DFT results

1. α-aluminium oxide, vacant Al site adjacent to Hf incorporated on the Al sublattice, charge +1, spin 3/2, about C1 symmetry, nucleus: O with 3 Al at 1.87 to 1.95 Å, with the most spin: r²SCAN on HSE06 geometries (remark: the ground state is unsure; in a test radical the isotropic part was over 25% off the all-electron value) isotropic ¹⁷O hyperfine coupling a -31.6 MHz, axial ¹⁷O hyperfine coupling b (A∥ = a + 2b) -38.3 MHz
2. Cl-terminated Si(100)-(2×1) (one Cl per dimer atom), C atom (in C4H11O3P; bonded to 3 H and C) of reacted BuPO3H2 (bonded to the surface, from which Cl came loose), surface coverage 0.42 nm⁻²: r²SCAN on r²SCAN+rVV10 geometries (remark: other products may be lower) Bader charge of C (ground state) -0.03 e, Bader charge of C (with the core hole, counting its charge) -1.11 e, adsorbate's gain of Bader electrons with the core hole (which overstates the charge transfer) 0.06
3. wurtzite gallium mononitride, K incorporated on the Ga sublattice, charge 0, spin 1, about Cs symmetry, nucleus: Ga with 4 N at 1.92 to 1.96 Å, 1.96 Å from the atom with the most spin, mean of 2 alike: hybrid DFT (HSE06) (remark: the isotropic part lacks core polarization) principal ⁶⁹Ga hyperfine value (smallest in size) -36.9 MHz, principal ⁶⁹Ga hyperfine value (middle in size) -39.5 MHz, principal ⁶⁹Ga hyperfine value (largest in size) -42.1 MHz
4. 4H-carborundum, C self-interstitial adjacent to Mg incorporated on the Si sublattice, quasi-cubic Si site, spin moment 1 μB in charge state -1 and 0 μB in charge state -2: DFT (r2SCAN) mass-weighted displacement ΔQ between the charge states (-1/-2) 0.84 amu^½ Å, largest displacement of an atom between the charge states (-1/-2) 0.08 Å
5. polar Pca2₁ ZrO2 with anion-site N at 3.12% and charge-compensating O vacancies at 1.56% of the O sites, biaxially strained (0%) (111) film, Zr32O61N2 cell, single-domain reversal with the polar and non-polar spacer layers swapping roles: r²SCAN+rVV10 volume per cation site (at the transition state) 34.07 Å³, calculated band gap (at the transition state) 3.5 eV
6. non-crystalline In–Ga–Zn oxide with [In]:[Ga]:[Zn] = 2:1:3, defect-free, melt-quenched sample 4: LAK ΔSCF on r²SCAN geometries (remark: such values missed their lab check; a learned potential made the glass) change in the mean binding-energy difference O 1s less In 3d (relative to crystalline In2O3) -0.08 eV, change in the mean binding-energy difference O 1s less Ga 2p (relative to crystalline β-Ga2O3) -0.55 eV, change in the mean binding-energy difference O 1s less Zn 2p (relative to crystalline ZnO) -0.51 eV
7. Ge in Fd-3m, C on Ge's site at the Lomer edge dislocation, Burgers vector 1/2⟨110⟩, line along ⟨110⟩, glide plane (001), core structure: 5/7 ring, one defect per 16.1 Å of line: HSE06 on r²SCAN geometries (remark: the same calculation in r2SCAN missed its lab check in Si; an electronic state is unsure; the crystal between the cell's cores is strongly sheared) binding energy to the dislocation (positive if they attract, Fermi level 0.05 eV above the valence band) 1.65 eV, binding energy to the dislocation (positive if they attract, Fermi level 0.14 eV above the valence band) 1.65 eV
8. 2H-tungsten(IV) selenide in #194, vacant W site adjacent to O incorporated on the Se sublattice, 2H polytype, at the measured lattice, charge -2, C1 but nearly Cs symmetry: DFT (r2SCAN) (remark: the ground state's spin is unsure) mean distance from O to 2 W neighbours (for the defect's O, 72-site cell, one k-point) 1.953 Å, net spin moment 0 μB
9. single B adatom on the Os(0001) surface: r²SCAN+rVV10 distance to the nearest Os atom (at its lowest site) 2.04 Å, height above the clean surface's outermost atom (at its lowest site) 1.23 Å, Bader charge (at its lowest site) 0.05 e, magnitude of its Hirshfeld spin moment (at its lowest site) 0.00 μB, energy in the hcp hollow less that in the fcc hollow -0.524 eV
10. monoclinic zirconium oxide, Ti incorporated on the Zr sublattice adjacent to Ga incorporated on the Zr sublattice, charge 0, spin 1/2, about C1 symmetry, nucleus: O with 3 Zr at 2.05 to 2.15 Å, 2.66 Å from the atom with the most spin: r²SCAN on HSE06 geometries (remark: a lower, rearranged state exists; in a test radical the isotropic part was over 25% off the all-electron value) isotropic ¹⁷O hyperfine coupling a -4.49 MHz, axial ¹⁷O hyperfine coupling b (A∥ = a + 2b) -4.76 MHz
11. amorphous In-Ga-O with In:Ga = 3:1, O atom (bonded to 4 In; 3.80 Å from the defect) at interstitial H (charge -1; as a hydroxyl; nearest metals In at 2.6 Å, In at 2.6 Å, In at 2.7 Å, In at 2.7 Å and In at 3.1 Å): LAK on r²SCAN geometries (remark: such values missed their lab check; a learned potential made the glass; metals trap two of the electrons, and in HSE06 such forms are almost never as stable as charge +1; includes a lasting rearrangement of the glass) quadrupole coupling C_Q of ¹⁷O -1.61 MHz
12. SiH2(NEt2)2 adsorbed on a free monolayer of h-BN, intact molecule, surface coverage 0.74 nm^-2: RPBE-D3//r²SCAN+rVV10 (remark: not checked against measurements) adsorption energy (negative if bound) -0.62 eV